crystal; case; method; remark; effective d33,f of a film clamped by its substrate, along c [pm/V]
Pca2₁ HfO₂ with Ba on 6.25% and W on 6.25% of the cation sites; no applied stress, random alloy modelled by one Hf₂₈Ba₂W₂O₆₄ SQS, single-domain, axis convention: 1 the longest axis, 3 parallel to P on the fluorite-referenced branch; r²SCAN+rVV10; not checked against measurements; -5.57
wurtzite-type ZnS with calcium substituted on 25% of the cation sites; fully relaxed, single Zn₃₆Ca₁₂S₄₈ SQS, single domain; GGA-PBEsol; not checked against measurements; 9.10